Computed values

AlIrMg2(0001) surface (P6_3/mmc) by the study of adsorption in BEEF-vdW (on RPBE's structures) -> BEEF-vdW ensemble spread of the C* binding energy 0.21 eV, BEEF-vdW ensemble spread in ΔE_ads(CH3) 0.20 eV, σ_BEEF-vdW(ΔE_ads(C) − ΔE_ads(CH3)) 0.34 eV